We ran r2SCAN meta-GGA on Al$_{2}$C [P-3m1, #164] and found that its absorption cross section per unit volume of a small sphere in water from 400 to 700 nm is 13 μm²/μm³ and its absorption cross section per unit volume of a small sphere in water from 700 to 1350 nm is 9.2 μm²/μm³.

We ran r2SCAN meta-GGA on MgCuSn [P6$_{3}$mc, #186] and found that its absorption cross section per unit volume of a small sphere in water from 400 to 700 nm is 14 μm²/μm³ and its absorption cross section per unit volume of a small sphere in water from 700 to 1350 nm is 7.8 μm²/μm³.

We ran r2SCAN+rVV10 on SrCoGa [P4/nmm] and found that its absorption cross section per unit volume of a small sphere in water from 400 to 700 nm is 24 μm²/μm³ and its absorption cross section per unit volume of a small sphere in water from 700 to 1350 nm is 6.6 μm²/μm³.

We ran r2SCAN meta-GGA on HfPdCu$_{4}$ [F-43m, #216] and found that its absorption cross section per unit volume of a small sphere in water from 400 to 700 nm is 15 μm²/μm³ and its absorption cross section per unit volume of a small sphere in water from 700 to 1350 nm is 8.2 μm²/μm³.

We ran r2SCAN meta-GGA on Ca$_{2}$Ni$_{3}$AlGe$_{4}$ [P-4m2, #115] and found that its absorption cross section per unit volume of a small sphere in water from 400 to 700 nm is 21 μm²/μm³ and its absorption cross section per unit volume of a small sphere in water from 700 to 1350 nm is 7.2 μm²/μm³.

When Sr$_{2}$In$_{3}$Ge [Cm, #8] is calculated with r2SCAN meta-GGA, the absorption cross section per unit volume of a small sphere in water from 400 to 700 nm is 12 μm²/μm³ and the absorption cross section per unit volume of a small sphere in water from 700 to 1350 nm is 4.7 μm²/μm³.

We ran r2SCAN meta-GGA on Ba$_{2}$Pd$_{4}$Si$_{3}$ [Cmce, #64] and found that its absorption cross section per unit volume of a small sphere in water from 400 to 700 nm is 21 μm²/μm³ and its absorption cross section per unit volume of a small sphere in water from 700 to 1350 nm is 6.4 μm²/μm³.

When Rh5Zn6Ga [Immm] is calculated with r2SCAN meta-GGA, the absorption cross section per unit volume of a small sphere in water from 400 to 700 nm is 19 μm²/μm³ and the absorption cross section per unit volume of a small sphere in water from 700 to 1350 nm is 4.9 μm²/μm³.

When CaPdAgGe$_{2}$ [I-4m2, #119] is calculated with r2SCAN meta-GGA, the absorption cross section per unit volume of a small sphere in water from 400 to 700 nm is 23 μm²/μm³ and the absorption cross section per unit volume of a small sphere in water from 700 to 1350 nm is 8.6 μm²/μm³.

We ran r2SCAN meta-GGA on Pd$_{3}$Zn$_{2}$Al$_{2}$ [R-3m, #166] and found that its absorption cross section per unit volume of a small sphere in water from 400 to 700 nm is 32 μm²/μm³ and its absorption cross section per unit volume of a small sphere in water from 700 to 1350 nm is 3.4 μm²/μm³.

We ran r2SCAN meta-GGA on Ca2RhCu3Ga4 [P-4m2] and found that its absorption cross section per unit volume of a small sphere in water from 400 to 700 nm is 24 μm²/μm³ and its absorption cross section per unit volume of a small sphere in water from 700 to 1350 nm is 3.8 μm²/μm³.

We ran r2SCAN meta-GGA on ZrTiNb$_{4}$ [P2/m, #10] and found that its absorption cross section per unit volume of a small sphere in water from 400 to 700 nm is 15 μm²/μm³ and its absorption cross section per unit volume of a small sphere in water from 700 to 1350 nm is 3.3 μm²/μm³.

We ran r2SCAN meta-GGA on YAg$_{2}$Si$_{2}$ [I4/mmm, #139] and found that its absorption cross section per unit volume of a small sphere in water from 400 to 700 nm is 16 μm²/μm³ and its absorption cross section per unit volume of a small sphere in water from 700 to 1350 nm is 7.1 μm²/μm³.

We ran r2SCAN meta-GGA on Pr$_{2}$AuP$_{3}$ [Pnma, #62] and found that its absorption cross section per unit volume of a small sphere in water from 400 to 700 nm is 11 μm²/μm³ and its absorption cross section per unit volume of a small sphere in water from 700 to 1350 nm is 3.6 μm²/μm³.

We ran r2SCAN meta-GGA on Ca2AuZnSn2 [P-6m2] and found that its absorption cross section per unit volume of a small sphere in water from 400 to 700 nm is 23 μm²/μm³ and its absorption cross section per unit volume of a small sphere in water from 700 to 1350 nm is 5.0 μm²/μm³.

When ThPd [Pnma, #62] is calculated with r2SCAN meta-GGA, the absorption cross section per unit volume of a small sphere in water from 400 to 700 nm is 20 μm²/μm³ and the absorption cross section per unit volume of a small sphere in water from 700 to 1350 nm is 3.9 μm²/μm³.

When Ca3Ir2As4 [C2/m] is calculated with r2SCAN meta-GGA, the absorption cross section per unit volume of a small sphere in water from 400 to 700 nm is 18 μm²/μm³ and the absorption cross section per unit volume of a small sphere in water from 700 to 1350 nm is 6.5 μm²/μm³.

We ran r2SCAN meta-GGA on La$_{2}$Ni$_{2}$Zn [P4/mbm, #127] and found that its absorption cross section per unit volume of a small sphere in water from 400 to 700 nm is 17 μm²/μm³ and its absorption cross section per unit volume of a small sphere in water from 700 to 1350 nm is 4.4 μm²/μm³.

When ScMg$_{4}$Zr [Pmmm, #47] is calculated with r2SCAN meta-GGA, the absorption cross section per unit volume of a small sphere in water from 400 to 700 nm is 30 μm²/μm³ and the absorption cross section per unit volume of a small sphere in water from 700 to 1350 nm is 4.5 μm²/μm³.

We ran r2SCAN meta-GGA on YAg4Si2 [Cmmm] and found that its absorption cross section per unit volume of a small sphere in water from 400 to 700 nm is 22 μm²/μm³ and its absorption cross section per unit volume of a small sphere in water from 700 to 1350 nm is 5.7 μm²/μm³.

When CoNiPd2As2 [Ibam] is calculated with r2SCAN meta-GGA, the absorption cross section per unit volume of a small sphere in water from 400 to 700 nm is 15 μm²/μm³ and the absorption cross section per unit volume of a small sphere in water from 700 to 1350 nm is 6.2 μm²/μm³.

When ZrTi4N [C2/c] is calculated with r2SCAN meta-GGA, the absorption cross section per unit volume of a small sphere in water from 400 to 700 nm is 14 μm²/μm³ and the absorption cross section per unit volume of a small sphere in water from 700 to 1350 nm is 4.3 μm²/μm³.

When Ca$_{2}$Zn$_{2}$Ga [C2/m, #12] is calculated with r2SCAN meta-GGA, the absorption cross section per unit volume of a small sphere in water from 400 to 700 nm is 25 μm²/μm³ and the absorption cross section per unit volume of a small sphere in water from 700 to 1350 nm is 5.6 μm²/μm³.

We ran r2SCAN meta-GGA on CuAl3 [Pnma] and found that its absorption cross section per unit volume of a small sphere in water from 400 to 700 nm is 5.6 μm²/μm³ and its absorption cross section per unit volume of a small sphere in water from 700 to 1350 nm is 1.9 μm²/μm³.